Computed values

[r2SCAN] Cu12In3Sn in P4/mmm: theoretical VBM–CBM gap = 0.0 eV
[LDA] TiNb3C4 in Pmm2, in the unit cell of TiNb3B4: theoretical VBM–CBM gap = 0.0 eV